Task: estimate the PBEsol result for Ba2ScN4 [I4/mmm].
Answer: density of states within about 0.2 eV of the Fermi level 0.993 states/eV per atom

Task: estimate the AM05 result for tetragonal CrCo₅Cu₂ [I4/mmm] (remark: doubtful).
Answer: net moment 0.6 μB per atom

Q: What does WC give for tetragonal WNi₂ [I4/mmm]?
A: The energy of formation is 0.0 eV per atom.

Q: What does rVV10 give for trigonal ZrW₂Se₈ [P3̄m1]?
A: The energy of formation is -0.2 eV per atom.

Task: estimate the MACE-MPA-0 (machine-learned potential) result for Fe4B3 [C2/c] (+1.5% shear strain between [001] and [010]).
Answer: energy relative to the unstrained cell 0.762 meV/atom and shear stress 1.913 GPa

Q: What does r2SCAN give for double perovskite Ba₂NiWO₆?
A: The largest spin moment on one atom is 1.681 μB.
In experiments on Ba2NiWO6 (Fm-3m), the ordered moment is 2.3 μB (perovskite, for Ni, neutron diffraction).

Task: estimate the PET-MAD-S 1.6 (machine-learned potential) result for monoclinic MgAl₂Nb₆C₃ [Cm] (Cm site ordering, fraction of unlike pairs = 67%).
Answer: volume 15 Å³ per atom

Task: estimate the CAM-B3LYP result for K2PbSnGeTe4 [Cm].
Answer: theoretical band gap 3.9 eV